DFT results

crystal & symmetry & functional & effective mass of electrons [m_0] \\
\hline
Ba5(PO4)3Br & P63/m & r²SCAN & 0.68 \\
C8H12Cl4FeN6 & P-1, no. 2 & r2SCAN+rVV10 & 13.00 \\
C15H17N3O2S & P-1, no. 2 & r2SCAN+rVV10 & 1.90 \\
FeBa2TeO6 & I4/mmm, no. 139 & r2SCAN+U & 0.35 \\
In2MnCsCl5 & I4/mcm, no. 140 & r2SCAN+U+rVV10 & 0.78 \\
PS2F & Pnna, no. 52 & r2SCAN+rVV10 & 1.10 \\
PrEr3S6 & P21/m & r²SCAN & 0.69 \\
PdFr2Br6 & Fm-3m, no. 225 & r2SCAN+rVV10 & 0.64 \\